DFT results

Task: estimate the ωB97M-V/SMD//B3LYP-D4 result for the aqueous oxidation of the Si-Si bond of SiH2(OH)-SiH3 (a cluster model of silicon) by H2O2 (3 further explicit waters, etchant at 1 mol/L, multistep oxidation) (remark: this method missed its lab check).
Answer: ΔG of the reactant complex vs. separated reactants (25 °C) 23.0 kJ mol⁻¹, first transition-state Gibbs energy referenced to infinitely separated reactants (silicon–oxygen bond formation and 2 hydrogen transfers, 25 °C) 76.6 kJ mol⁻¹, Gibbs free energy of the first intermediate (adduct) relative to the separated reactants at 25 °C 73.8 kJ mol⁻¹, free energy of the second transition state (2 hydrogen transfers) with respect to the isolated reactants at 25 °C 75.7 kJ mol⁻¹, second-intermediate free energy referenced to the free reactants (adduct, 25 °C) 35.8 kJ mol⁻¹ and Gibbs energy of the third transition state relative to the separated reactants (Si-O forms, Si-Si breaks, O-O breaks and H transfer, 25 °C) 90.0 kJ/mol

Task: estimate the PBE0-D3(BJ)/SMD//B3LYP-D4 result for the reaction of H2O2 with Si(OSiH3)(OH)2–OSiH3 (model compound for SiO2) in water that cleaves the Si–O linkage but not the reagent's O–O bond (3 further explicit waters, etchant at 1 mol/L, associative path) (remark: this method missed its lab check).
Answer: ΔG of the reactant complex vs. separated reactants (25 °C) 16.4 kJ mol⁻¹, G_rel of the Si–O bond-forming, H-transfer transition state TS1 (25 °C, zero at separated reactants) 72.0 kJ mol⁻¹, Gibbs free energy of the first intermediate (adduct) relative to the separated reactants at 25 °C 68.3 kJ mol⁻¹, relative Gibbs energy of TS2 (hydrogen transfer, 25 °C, separated reactants as zero) 81.0 kJ mol⁻¹, second-intermediate free energy referenced to the free reactants (adduct, 25 °C) 82.2 kJ mol⁻¹ and relative Gibbs energy of TS3 (Si-O scission, 25 °C, separated reactants = 0) 86.3 kJ mol⁻¹

Q: What does ωB97M-V/SMD//B3LYP-D4 give for the aqueous cleavage of the Si-Si bond of Si(OH)-Si at a corner of a ten-atom cage cut from silicon and capped with H, as on a (111) face (a cluster model of silicon) by HF (3 further explicit waters, etchant at 1 mol/L, associative path) (remark: this method missed its lab check)?
A: The ΔG of the reactant complex vs. separated reactants (25 °C) is 20.0 kJ mol⁻¹, the Gibbs free energy of the first intermediate (adduct) relative to the separated reactants at 25 °C is 60.5 kJ mol⁻¹, the Gibbs free energy of the second intermediate (bond cleaved, new group on the central atom) relative to the separated reactants at 25 °C is 82.2 kJ mol⁻¹, the ΔG(TS3, 2 H transfers) vs. separated reactants at 25 °C is 82.6 kJ mol⁻¹ and the G_rel of the product complex (25 °C, reference: infinitely separated reactants) is -68.6 kJ mol⁻¹.

Q: What does r²SCAN-D4/SMD//B3LYP-D4 give for H3PO4-mediated Ga–O bond scission in the Ga2O3 model cluster Ga(OH)F(H2O)-OGa(OH)2(H2O) in water (3 further explicit waters, etchant at 1 mol/L, a path on which the metal first binds the new group) (remark: this method missed its lab check; includes the metal's uptake of water; the metal may hold too few waters; forms with a further bridge, which can be much lower, were left out)?
A: The ΔG of the reactant complex vs. separated reactants (25 °C) is -21.8 kJ mol⁻¹, the G_rel of the Ga–O bond-forming, H-transfer transition state TS1 (25 °C, zero at separated reactants) is -5.8 kJ mol⁻¹, the free energy at 25 °C of the intermediate with the bond unbroken and a new non-aqua ligand on the metal centre, relative to the isolated reactants is -62.7 kJ mol⁻¹, the relative free energy of TS2 at 25 °C (Ga-O cleavage, separated reactants taken as zero) is -16.3 kJ mol⁻¹ and the G_rel of the product complex (25 °C, reference: infinitely separated reactants) is -29.9 kJ mol⁻¹.

Q: What does PBE0-D3(BJ)/SMD//B3LYP-D4 give for Si-Si scission by OH⁻(aq) (Si model cluster: Si(OH)3-SiH3) (6 further explicit waters, etchant at 1 mol/L, associative path) (remark: this method missed its lab check)?
A: The ΔG of the reactant complex vs. separated reactants (25 °C) is -24.8 kJ mol⁻¹, the G_rel of the Si–O bond-forming, H-transfer transition state TS1 (25 °C, zero at separated reactants) is 35.6 kJ mol⁻¹, the Gibbs free energy of the first intermediate (adduct) relative to the separated reactants at 25 °C is 16.3 kJ mol⁻¹, the G_rel of the second TS (Si–Si bond rupture, 25 °C, zero at the isolated reactants) is 19.6 kJ mol⁻¹, the Gibbs free energy of the second intermediate (bond cleaved, new group on the central atom) relative to the separated reactants at 25 °C is -25.3 kJ mol⁻¹ and the Gibbs free energy of TS3 (H transfer) relative to the separated reactants at 25 °C is -15.4 kJ mol⁻¹.

Q: What does DLPNO-CCSD(T)/CBS//B3LYP-D4 plus ωB97M-V/SMD solvation give for Si–Si bond scission in SiH2(SiH3)-SiH3 (Si cluster model) by aqueous F⁻ in the presence of NH4⁺ (3 further explicit waters, etchant at 1 mol/L, its parts already together, associative path) (remark: this method missed its lab check)?
A: The ΔG of the reactant complex vs. separated reactants (25 °C) is 32.8 kJ mol⁻¹, the free energy of the Si–F bond-forming transition state TS1 relative to the isolated reactants at 25 °C is 72.9 kJ mol⁻¹, the Gibbs free energy of the first intermediate (adduct) relative to the separated reactants at 25 °C is 66.6 kJ mol⁻¹, the Gibbs free energy of the second intermediate (bond cleaved, new group on the central atom) relative to the separated reactants at 25 °C is 110.5 kJ mol⁻¹, the relative Gibbs energy of transition state 3 (Si-O formation and 2 H transfers, separated reactants = 0, 25 °C) is 123.6 kJ mol⁻¹ and the G_rel of the product complex (25 °C, reference: infinitely separated reactants) is -10.4 kJ mol⁻¹.

Task: estimate the ωB97M-V/SMD//B3LYP-D4 result for the aqueous cleavage of the Al-O bond of [Al(OH)3-OSi(OH)3]⁻ (a cluster model of a silicate of Al) by F⁻ (3 further explicit waters, etchant at 1 mol/L, a path on which the metal first binds the new group) (remark: this method missed its lab check; continuum solvation is poor at so high a charge; includes the metal's uptake of water; the metal may hold too few waters; forms with a further bridge, which can be much lower, were left out).
Answer: ΔG of the reactant complex vs. separated reactants (25 °C) 19.3 kJ mol⁻¹, free energy of the Al–F bond-forming transition state TS1 relative to the isolated reactants at 25 °C 37.9 kJ mol⁻¹, free energy at 25 °C of the intermediate with the bond unbroken and a new non-aqua ligand on the metal centre, relative to the isolated reactants 24.6 kJ mol⁻¹, relative free energy of TS2 at 25 °C (Al-O cleavage, separated reactants taken as zero) 51.1 kJ mol⁻¹ and G_rel of the product complex (25 °C, reference: infinitely separated reactants) 37.4 kJ mol⁻¹

Task: estimate the ωB97M-V/C-PCM//B3LYP-D4 result for the attack of HF(aq) that breaks the Si–N bond of Si(NH2)3-N(SiH3)2 (a cluster representing silicon nitride) (3 further explicit waters, etchant at 1 mol/L, associative path) (remark: this method missed its lab check).
Answer: ΔG of the reactant complex vs. separated reactants (25 °C) 17.5 kJ mol⁻¹, free energy of the Si–F bond-forming transition state TS1 relative to the isolated reactants at 25 °C 23.4 kJ mol⁻¹, Gibbs free energy of the first intermediate (adduct) relative to the separated reactants at 25 °C -29.7 kJ mol⁻¹, free energy of the second transition state (2 hydrogen transfers) with respect to the isolated reactants at 25 °C 16.6 kJ mol⁻¹, second-intermediate free energy referenced to the free reactants (adduct, 25 °C) 11.8 kJ mol⁻¹ and TS3 free energy referenced to the free reactants (Si-O bond making, 25 °C) 32.0 kJ mol⁻¹

Task: estimate the ωB97M-V/C-PCM//B3LYP-D4 result for acid hydrolysis of the Ge–O bond in the GeO2 cluster model Ge(OH)3-OGeH3 by aqueous H3O⁺ (3 further explicit waters, etchant at 1 mol/L, associative path) (remark: this method missed its lab check; probably too high, as the hydronium must stay beside the bond).
Answer: ΔG of the reactant complex vs. separated reactants (25 °C) 41.4 kJ mol⁻¹, G_rel of the Ge–O bond-forming, H-transfer transition state TS1 (25 °C, zero at separated reactants) 37.3 kJ mol⁻¹, relative Gibbs energy of the intermediate adduct (25 °C, separated reactants taken as zero) 30.6 kJ mol⁻¹, ΔG‡ of TS2 (Ge–O scission with 2 H transfers, 25 °C) measured from the separated reactants 71.0 kJ mol⁻¹ and G_rel of the product complex (25 °C, reference: infinitely separated reactants) 47.5 kJ mol⁻¹

Q: What does PBE0-D3(BJ)/SMD//B3LYP-D4 give for the aqueous cleavage of the B-O bond of [B(OH)F2-OSiH3]⁻ (a cluster model of borosilicate glass) by F⁻ (3 further explicit waters, etchant at 1 mol/L, dissociative path) (remark: this method missed its lab check; continuum solvation is poor at so high a charge)?
A: The ΔG of the reactant complex vs. separated reactants (25 °C) is 39.6 kJ mol⁻¹, the G(intermediate) − G(separated reactants) at 25 °C (bond cleaved, no new bond in its place) is 121.2 kJ mol⁻¹ and the G_rel of the product complex (25 °C, reference: infinitely separated reactants) is 39.8 kJ mol⁻¹.

Q: What does PBE0-D3(BJ)/SMD//B3LYP-D4 give for the aqueous cleavage of the Ge-Si bond of Ge(OSiH3)(SiH3)2-SiH3 (a cluster model of SiGe under its native oxide) by F⁻ (3 further explicit waters, etchant at 1 mol/L, associative path) (remark: this method missed its lab check)?
A: The ΔG of the reactant complex vs. separated reactants (25 °C) is 20.4 kJ mol⁻¹, the Gibbs free energy of the first intermediate (adduct) relative to the separated reactants at 25 °C is 29.9 kJ mol⁻¹, the Gibbs free energy of the second intermediate (bond cleaved, new group on the central atom) relative to the separated reactants at 25 °C is 152.1 kJ mol⁻¹, the Gibbs free energy of TS3 (H transfer) relative to the separated reactants at 25 °C is 152.1 kJ mol⁻¹ and the G_rel of the product complex (25 °C, reference: infinitely separated reactants) is 32.7 kJ mol⁻¹.

Q: What does r²SCAN-D4/SMD//B3LYP-D4 give for HF-mediated Si–O bond scission in the SiO2 model cluster Si(OH)3-OSiH3 in water (1 further explicit water, etchant at 1 mol/L, associative path) (remark: this method missed its lab check)?
A: The ΔG of the reactant complex vs. separated reactants (25 °C) is 13.5 kJ mol⁻¹, the first transition-state Gibbs energy referenced to infinitely separated reactants (silicon–fluorine bond formation and 2 hydrogen transfers, 25 °C) is 65.0 kJ mol⁻¹, the Gibbs free energy of the first intermediate (adduct) relative to the separated reactants at 25 °C is 19.5 kJ mol⁻¹, the free energy of the second transition state (2 hydrogen transfers) with respect to the isolated reactants at 25 °C is 55.7 kJ mol⁻¹, the second-intermediate free energy referenced to the free reactants (adduct, 25 °C) is 36.4 kJ mol⁻¹ and the G_rel of the product complex (25 °C, reference: infinitely separated reactants) is 3.3 kJ mol⁻¹.

Task: estimate the LC-ωPBE-D3(BJ)/SMD//B3LYP-D4 result for aqueous Si-O hydrolysis of low-k OSG (cluster model Si(CH3)(OH)2-OSiH3) (3 further explicit waters, in pure water, associative path) (remark: this method missed its lab check).
Answer: ΔG of the reactant complex vs. separated reactants (25 °C) 11.3 kJ mol⁻¹, relative Gibbs energy of the intermediate adduct (25 °C, separated reactants taken as zero) 108.7 kJ mol⁻¹ and G_rel of the product complex (25 °C, reference: infinitely separated reactants) 26.5 kJ mol⁻¹

Task: estimate the r²SCAN-D4/SMD//B3LYP-D4 result for the wet-etch step in which HF in water breaks the Si-Cl bond of Si(OH)3-Cl (3 further explicit waters, etchant at 1 mol/L, direct path with no adduct) (remark: this method missed its lab check).
Answer: ΔG of the reactant complex vs. separated reactants (25 °C) 11.1 kJ mol⁻¹, relative Gibbs energy of the TS at 25 °C (Si-F formation, Si-Cl cleavage and 2 H transfers, separated reactants = 0) 41.0 kJ mol⁻¹ and G_rel of the product complex (25 °C, reference: infinitely separated reactants) -40.2 kJ mol⁻¹

Task: estimate the ωB97M-V/SMD//B3LYP-D4 result for the reaction Si(OSiH3)3-OH + HF + H3PO4 (aq, Si-O cleavage, SiO2 cluster model) (3 further explicit waters, etchant at 1 mol/L, its parts already together, associative path) (remark: this method missed its lab check).
Answer: ΔG of the reactant complex vs. separated reactants (25 °C) 19.8 kJ mol⁻¹, G_rel of the Si–F bond-forming, H-transfer transition state TS1 (25 °C, zero at separated reactants) 54.5 kJ mol⁻¹, Gibbs free energy of the first intermediate (adduct) relative to the separated reactants at 25 °C 48.6 kJ mol⁻¹, second-intermediate free energy referenced to the free reactants (adduct, 25 °C) 43.1 kJ mol⁻¹, Gibbs free energy of the third intermediate (adduct) relative to the separated reactants at 25 °C 34.3 kJ mol⁻¹ and ΔG_TS4 relative to the sum of the isolated reactants (Si-O scission, T = 25 °C) 37.5 kJ mol⁻¹

Q: What does ωB97M-V/SMD//B3LYP-D4 give for the attack of NH3(aq) that breaks the Si–N bond of Si(NH2)3-NHSiH3 (a cluster representing silicon nitride) (3 further explicit waters, etchant at 1 mol/L, associative path) (remark: this method missed its lab check)?
A: The ΔG of the reactant complex vs. separated reactants (25 °C) is 21.4 kJ mol⁻¹, the free energy of the Si–N bond-forming transition state TS1 relative to the isolated reactants at 25 °C is 56.4 kJ mol⁻¹, the Gibbs free energy of the first intermediate (adduct) relative to the separated reactants at 25 °C is 55.6 kJ mol⁻¹, the second-intermediate free energy referenced to the free reactants (adduct, 25 °C) is 95.7 kJ mol⁻¹, the Gibbs free energy of TS3 (Si-N bond cleavage and H transfer) relative to the separated reactants at 25 °C is 109.7 kJ mol⁻¹ and the G_rel of the product complex (25 °C, reference: infinitely separated reactants) is 19.1 kJ mol⁻¹.

Task: estimate the r²SCAN-D4/SMD//B3LYP-D4 result for HBr-mediated Ga–As bond scission in the GaAs model cluster Ga(OH)2(H2O)-AsH2 in water (3 further explicit waters, etchant at 1 mol/L, its parts already together, a path on which the metal first binds the new group) (remark: this method missed its lab check; includes the metal's uptake of water; the metal may hold too few waters).
Answer: ΔG of the reactant complex vs. separated reactants (25 °C) -27.9 kJ mol⁻¹, free energy of the Ga–Br bond-forming transition state TS1 relative to the isolated reactants at 25 °C -12.1 kJ mol⁻¹, relative free energy ΔG of IM1 at 25 °C (bond still intact, new ligand other than water at the metal centre, separated reactants taken as zero) -46.5 kJ mol⁻¹, relative Gibbs energy of TS2 (hydrogen transfer, 25 °C, separated reactants as zero) 18.8 kJ mol⁻¹, ΔG(IM2) relative to isolated reactants (bond unbroken, new metal-bound group other than H₂O, T = 25 °C) -2.4 kJ mol⁻¹ and G_rel of the product complex (25 °C, reference: infinitely separated reactants) -29.7 kJ mol⁻¹

Task: estimate the LC-ωPBE-D3(BJ)/SMD//B3LYP-D4 result for the aqueous cleavage of the Si-N bond of Si(NH2)2-NH in the ring Si(NH2)2NH(SiH2NH) (a cluster model of silicon nitride) by F⁻ (3 further explicit waters, etchant at 1 mol/L, associative path) (remark: this method missed its lab check).
Answer: ΔG of the reactant complex vs. separated reactants (25 °C) 35.6 kJ mol⁻¹, free energy of the Si–F bond-forming transition state TS1 relative to the isolated reactants at 25 °C 60.2 kJ mol⁻¹, Gibbs free energy of the first intermediate (adduct) relative to the separated reactants at 25 °C 26.6 kJ mol⁻¹, relative Gibbs energy of TS2 (hydrogen transfer, 25 °C, separated reactants as zero) 34.3 kJ mol⁻¹, second-intermediate free energy referenced to the free reactants (adduct, 25 °C) 27.5 kJ mol⁻¹ and G_rel of the product complex (25 °C, reference: infinitely separated reactants) -50.6 kJ mol⁻¹

Task: estimate the ωB97M-V/C-PCM//B3LYP-D4 result for HF2⁻-mediated Si–N bond breaking in the Si(NH2)F2-NHSiH3 cluster model of silicon nitride in water (3 further explicit waters, etchant at 1 mol/L, associative path) (remark: this method missed its lab check).
Answer: ΔG of the reactant complex vs. separated reactants (25 °C) 31.3 kJ mol⁻¹, G_rel of the Si–F bond-forming, H-transfer transition state TS1 (25 °C, zero at separated reactants) 37.9 kJ mol⁻¹, Gibbs free energy of the first intermediate (adduct) relative to the separated reactants at 25 °C 1.9 kJ mol⁻¹, free energy of the second transition state (2 hydrogen transfers) with respect to the isolated reactants at 25 °C 35.5 kJ mol⁻¹, second-intermediate free energy referenced to the free reactants (adduct, 25 °C) 8.4 kJ mol⁻¹ and G_rel of the product complex (25 °C, reference: infinitely separated reactants) -87.5 kJ mol⁻¹

Task: estimate the LC-ωPBE-D3(BJ)/SMD//B3LYP-D4 result for HCl-mediated Mo–O bond scission in the MoO3 model cluster MoO2(OH)-OMoO2OH in water (3 further explicit waters, etchant at 1 mol/L, its parts already together, a path on which the metal first binds the new group) (remark: this method missed its lab check; includes the metal's uptake of water; the metal may hold too few waters; forms with a further bridge, which can be much lower, were left out).
Answer: ΔG of the reactant complex vs. separated reactants (25 °C) 2.4 kJ mol⁻¹, free energy of the Mo–Cl bond-forming transition state TS1 relative to the isolated reactants at 25 °C 20.9 kJ mol⁻¹, relative free energy ΔG of IM1 at 25 °C (bond still intact, new ligand other than water at the metal centre, separated reactants taken as zero) -16.8 kJ mol⁻¹, relative Gibbs energy of TS2 (hydrogen transfer, 25 °C, separated reactants as zero) 16.4 kJ mol⁻¹, ΔG(IM2) relative to isolated reactants (bond unbroken, new metal-bound group other than H₂O, T = 25 °C) 16.6 kJ mol⁻¹ and relative Gibbs energy of TS3 (Mo-O scission, 25 °C, separated reactants = 0) 72.3 kJ mol⁻¹

Task: estimate the ωB97M-V/SMD//B3LYP-D4 result for the aqueous cleavage of the Si-N bond of Si(OH)2-NH in the ring Si(OH)2NH(SiH2NH)2 (a cluster model of silicon nitride) by water (3 further explicit waters, in pure water, direct path with no adduct) (remark: this method missed its lab check).
Answer: ΔG of the reactant complex vs. separated reactants (25 °C) 13.2 kJ mol⁻¹, relative Gibbs energy of the TS at 25 °C (Si-O formation, Si-N cleavage and 3 H transfers, separated reactants = 0) 93.6 kJ mol⁻¹ and G_rel of the product complex (25 °C, reference: infinitely separated reactants) -23.1 kJ mol⁻¹

Q: What does ωB97M-V/C-PCM//B3LYP-D4 give for the aqueous cleavage of the Si-N bond of Si(NH2)3-NH2 (a cluster model of silicon nitride) by HO2⁻ (keeping its O-O bond) (3 further explicit waters, etchant at 1 mol/L, associative path) (remark: this method missed its lab check)?
A: The ΔG of the reactant complex vs. separated reactants (25 °C) is 28.6 kJ mol⁻¹, the free energy of the Si–O bond-forming transition state TS1 relative to the isolated reactants at 25 °C is 62.2 kJ mol⁻¹, the Gibbs free energy of the first intermediate (adduct) relative to the separated reactants at 25 °C is 42.3 kJ mol⁻¹, the second-intermediate free energy referenced to the free reactants (adduct, 25 °C) is 25.5 kJ mol⁻¹, the Gibbs free energy of the third intermediate (adduct) relative to the separated reactants at 25 °C is 28.1 kJ mol⁻¹ and the relative Gibbs energy of TS3 (Si-N scission, 25 °C, separated reactants = 0) is 26.3 kJ mol⁻¹.

Q: What does ωB97M-V/C-PCM//B3LYP-D4 give for the aqueous oxidation of the Si-Si bond of SiH2(OH)-Si(OH)3 (a cluster model of silicon) by peracetic acid (3 further explicit waters, etchant at 1 mol/L, multistep oxidation) (remark: this method missed its lab check)?
A: The ΔG of the reactant complex vs. separated reactants (25 °C) is 15.1 kJ mol⁻¹, the free energy of the Si–O bond-forming transition state TS1 relative to the isolated reactants at 25 °C is 86.5 kJ mol⁻¹, the free energy ΔG_int at 25 °C of the reaction intermediate prior to bond scission relative to the free reactants is 73.4 kJ mol⁻¹, the ΔG(TS2) vs. separated reactants (Si–O forming, Si–Si and O–O breaking, 25 °C) is 75.3 kJ mol⁻¹ and the G_rel of the product complex (25 °C, reference: infinitely separated reactants) is -584.3 kJ mol⁻¹.

Q: What does r²SCAN-D4/SMD//B3LYP-D4 give for Ga-P bond oxidation in an aqueous medium with H2O2 as the oxidizing agent (GaP represented by a GaCl2(H2O)-PH2 cluster) (3 further explicit waters, etchant at 1 mol/L, multistep oxidation) (remark: this method missed its lab check; includes the metal's uptake of water; the metal may hold too few waters)?
A: The ΔG of the reactant complex vs. separated reactants (25 °C) is 0.3 kJ mol⁻¹, the Gibbs energy of the first transition state relative to the separated reactants (P-O forms, O-O breaks and H transfer, 25 °C) is 45.2 kJ/mol, the Gibbs energy of the first intermediate relative to the separated reactants (with the bond whole and no new group other than water on the metal after the oxidant has split, 25 °C) is -341.2 kJ/mol, the Gibbs energy of the second intermediate relative to the separated reactants (with the bond whole and no new group other than water on the metal after the oxidant has split, 25 °C) is -327.5 kJ/mol, the TS3 free energy referenced to the free reactants (Ga-O bond making, 25 °C) is -311.1 kJ mol⁻¹ and the Gibbs energy of the third intermediate relative to the separated reactants (with the bond whole and a new group other than water on the metal after the oxidant has split, 25 °C) is -317.8 kJ/mol.

Task: estimate the ωB97M-V/C-PCM//B3LYP-D4 result for the aqueous cleavage of the Si-C bond of Si(OH)3-CH2NH2 (a cluster model of a low-k film, as made or after a plasma) by HF2⁻ (3 further explicit waters, etchant at 1 mol/L, associative path) (remark: this method missed its lab check).
Answer: ΔG of the reactant complex vs. separated reactants (25 °C) -13.4 kJ mol⁻¹, free energy of the Si–F bond-forming transition state TS1 relative to the isolated reactants at 25 °C 14.1 kJ mol⁻¹, relative Gibbs energy of the intermediate adduct (25 °C, separated reactants taken as zero) 4.7 kJ mol⁻¹, Gibbs free energy of TS2 (Si–C bond cleavage with H transfer) relative to the separated reactants at 25 °C 86.0 kJ mol⁻¹ and G_rel of the product complex (25 °C, reference: infinitely separated reactants) -111.7 kJ mol⁻¹

Task: estimate the ωB97M-V/C-PCM//B3LYP-D4 result for the aqueous cleavage of the Si-Si bond of SiH(SiH3)2-SiH3 (a cluster model of silicon) by HF (3 further explicit waters, etchant at 1 mol/L, direct path with no adduct) (remark: this method missed its lab check).
Answer: ΔG of the reactant complex vs. separated reactants (25 °C) 38.4 kJ mol⁻¹, ΔG_TS vs. isolated reactants (Si–F formation + Si–Si scission + 3 H transfers, T = 25 °C) 129.0 kJ mol⁻¹ and G_rel of the product complex (25 °C, reference: infinitely separated reactants) -39.2 kJ mol⁻¹

Task: estimate the PBE0-D3(BJ)/SMD//B3LYP-D4 result for Si-C bond breaking by H2O in the water-solvated Si(NH2)3-CH2SiH3 cluster model of SiCN (3 further explicit waters, in pure water, associative path) (remark: this method missed its lab check).
Answer: ΔG of the reactant complex vs. separated reactants (25 °C) -1.7 kJ mol⁻¹, free energy of the Si–O bond-forming transition state TS1 relative to the isolated reactants at 25 °C 69.4 kJ mol⁻¹, Gibbs free energy of the first intermediate (adduct) relative to the separated reactants at 25 °C -10.6 kJ mol⁻¹, Gibbs energy at 25 °C of the 2nd TS (Si–O bond formation, 2 hydrogen transfers) minus that of the separated reactants 80.2 kJ mol⁻¹, second-intermediate free energy referenced to the free reactants (adduct, 25 °C) 11.7 kJ mol⁻¹ and Gibbs energy of the third transition state relative to the separated reactants (Si-C breaks and H transfer, 25 °C) 100.6 kJ/mol

Task: estimate the LC-ωPBE-D3(BJ)/SMD//B3LYP-D4 result for the attack of NH3(aq) that breaks the Si–N bond of Si(OH)3-N(SiH3)2 (a cluster representing silicon nitride) (3 further explicit waters, etchant at 1 mol/L, associative path) (remark: this method missed its lab check).
Answer: ΔG of the reactant complex vs. separated reactants (25 °C) 18.7 kJ mol⁻¹, free energy of the Si–N bond-forming transition state TS1 relative to the isolated reactants at 25 °C 116.1 kJ mol⁻¹, relative Gibbs energy of the intermediate adduct (25 °C, separated reactants taken as zero) 91.9 kJ mol⁻¹ and G_rel of the product complex (25 °C, reference: infinitely separated reactants) 18.3 kJ mol⁻¹

Q: What does LC-ωPBE-D3(BJ)/SMD//B3LYP-D4 give for the cleavage of the Si–H bond in the SiGe cluster model SiH(GeH3)F–H by HF in aqueous solution (3 further explicit waters, etchant at 1 mol/L, associative path) (remark: this method missed its lab check)?
A: The ΔG of the reactant complex vs. separated reactants (25 °C) is 29.3 kJ mol⁻¹, the free energy of the Si–F bond-forming transition state TS1 relative to the isolated reactants at 25 °C is 32.7 kJ mol⁻¹, the relative Gibbs energy of the intermediate adduct (25 °C, separated reactants taken as zero) is 24.8 kJ mol⁻¹, the free energy of the second transition state (Si–H bond breaking and hydrogen transfer) with respect to the isolated reactants at 25 °C is 65.8 kJ mol⁻¹ and the G_rel of the product complex (25 °C, reference: infinitely separated reactants) is -63.3 kJ mol⁻¹.

Task: estimate the ωB97M-V/C-PCM//B3LYP-D4 result for the aqueous cleavage of the Si-N bond of Si(NH2)2-NH in the ring Si(NH2)2NH(SiH2NH) (a cluster model of silicon nitride) by water (helped by H3PO4) (3 further explicit waters, etchant at 1 mol/L, associative path) (remark: this method missed its lab check).
Answer: ΔG of the reactant complex vs. separated reactants (25 °C) 20.8 kJ mol⁻¹, free energy of the Si–O bond-forming transition state TS1 relative to the isolated reactants at 25 °C 24.1 kJ mol⁻¹, Gibbs free energy of the first intermediate (adduct) relative to the separated reactants at 25 °C -27.8 kJ mol⁻¹, free energy of the second transition state (2 hydrogen transfers) with respect to the isolated reactants at 25 °C -15.1 kJ mol⁻¹, second-intermediate free energy referenced to the free reactants (adduct, 25 °C) -72.7 kJ mol⁻¹ and ΔG(TS3, 2 H transfers) vs. separated reactants at 25 °C -30.4 kJ mol⁻¹

Q: What does ωB97M-V/C-PCM//B3LYP-D4 give for HF-mediated Ge–O bond scission in the GeO2 model cluster GeF3-OGe(OH)3 in water (3 further explicit waters, etchant at 1 mol/L, associative path) (remark: this method missed its lab check)?
A: The ΔG of the reactant complex vs. separated reactants (25 °C) is 24.4 kJ mol⁻¹, the Gibbs free energy of the first intermediate (adduct) relative to the separated reactants at 25 °C is -30.3 kJ mol⁻¹, the relative free energy of TS2 at 25 °C (Ge-O bond formation, separated reactants taken as zero) is -21.6 kJ mol⁻¹, the second-intermediate free energy referenced to the free reactants (adduct, 25 °C) is -34.8 kJ mol⁻¹, the Gibbs free energy of the third intermediate (adduct) relative to the separated reactants at 25 °C is -45.3 kJ mol⁻¹ and the ΔG(separated reactants → adduct Int4) at 25 °C is -27.5 kJ mol⁻¹.

Task: estimate the r²SCAN-D4/SMD//B3LYP-D4 result for aqueous Ti–N bond cleavage by HF and H3O⁺ in the Ti(OH)3-NH2 cluster model of an oxidized titanium nitride surface (3 further explicit waters, etchant at 1 mol/L, its parts already together, a path on which the metal first binds the new group) (remark: this method missed its lab check; includes the metal's uptake of water; the metal may hold too few waters).
Answer: ΔG of the reactant complex vs. separated reactants (25 °C) -48.5 kJ mol⁻¹, first transition-state Gibbs energy referenced to infinitely separated reactants (titanium–fluorine bond formation and 2 hydrogen transfers, 25 °C) -35.8 kJ mol⁻¹, free energy at 25 °C of the intermediate with the bond unbroken and a new non-aqua ligand on the metal centre, relative to the isolated reactants -82.1 kJ mol⁻¹, free energy of the second transition state (Ti–N bond breaking and hydrogen transfer) with respect to the isolated reactants at 25 °C -42.2 kJ mol⁻¹ and G_rel of the product complex (25 °C, reference: infinitely separated reactants) -82.1 kJ mol⁻¹